zinc-blende InSb in F-43m, (110) surface, 6.9 Å film by DFT-PBE -> conduction band minimum below the vacuum level 4.40 eV [expt.: electron affinity 4.59 eV (single crystal, (110) face, photoelectric threshold minus gap)]
HfTiSe2Te2 in P3m1, neutral Ti-on-Hf antisite, 24-atom cell, from the pure elements by SevenNet-0 (machine-learned potential) (remark: doubtful: it includes the strain energy of another functional's geometry) -> defect formation energy 0.34 eV
tetragonal ordered Al<sub>0.75</sub>In<sub>0.25</sub> (100) in I4/mmm, No. 139, 4.2 Å thick by DFT-PBE -> ⟨d<sub>NN</sub>⟩ 2.901 Å, slab thickness between the outermost nuclei 3.877 Å, shortest interatomic distance d<sub>min</sub> 2.761 Å
rhombohedral ordered Cs<sub>0.5</sub>Rb<sub>0.5</sub>H in R-3m, No. 166, neutral rubidium-on-cesium antisite defect, 28-atom supercell, referenced to the pure elements by SCAN (remark: doubtful: it includes the strain energy of another functional's geometry) -> defect formation energy 0.04 eV